Simulation summary

MS2 run on lithium mercury iodide (Li2HgI4) (space group I-4, #82) (remark: doubtful: it includes the strain energy of another functional's geometry) finished: energy of formation = -0.99 eV per atom
DFT-PBE run on O6 Se2 Sn1 (space group P2_1/c, #14) finished: energy of formation = -1.07 eV per atom
vdW-DF-cx run on F2 Mo1 N2 W1 (space group P-6m2, #187) finished: energy of formation = -0.56 eV per atom
rSCAN run on C3 N8 Si3 (space group Pm, #6) (remark: doubtful: it includes the strain energy of another functional's geometry) finished: energy of formation = -0.10 eV per atom
PBE+D3 run on Ga2 S1 Se1 (space group R3m, #160) finished: energy of formation = -0.65 eV per atom
DFT (LDA) run on lead zinc telluride (PbZnTe2) (space group P3m1, #156) finished: energy of formation = -0.24 eV per atom
MACE-MPA-0 (machine-learned potential) run on LaTiTaNbO8 (space group P2) finished: energy of formation = -3.09 eV per atom
r²SCAN+rVV10 run on S5 Te3 V2 W2 (space group Cm, #8) finished: energy of formation = -0.70 eV per atom
DFT-PBE run on praseodymium lanthanum aluminum silicide (PrLaAl2Si2) (space group Imm2, #44) finished: energy of formation = -0.67 eV per atom
SCAN run on potassium silver manganese fluoride (K2AgMnF6) (space group Fm-3m, #225) (remark: doubtful: it includes the strain energy of another functional's geometry) finished: energy of formation = -2.63 eV per atom
DFT (LDA) run on Re1 S1 Se1 (space group P6_3mc, #186) finished: energy of formation = -0.30 eV per atom
DFT-PBE run on As1 Br2 K1 Sn2 (space group P-6m2, #187) finished: energy of formation = -0.86 eV per atom
DFT (r2SCAN) run on lanthanum scandium iron oxide (La2ScFeO6) (space group R-3, #148) finished: energy of formation = -3.32 eV per atom
PET-OMat-S (machine-learned potential) run on RuAg intermetallic (space group P-6m2, #187) finished: energy of formation = 0.57 eV per atom
r²SCAN+rVV10 run on potassium aluminum telluride (KAlTe2) (space group Amm2, #38) (remark: doubtful: it includes the strain energy of another functional's geometry) finished: energy of formation = -0.59 eV per atom
DFT (LDA) run on beryllium tantalum vanadium boride (Be2TaVB2) (space group P-6m2, #187) (remark: doubtful: it includes the strain energy of another functional's geometry) finished: energy of formation = -0.60 eV per atom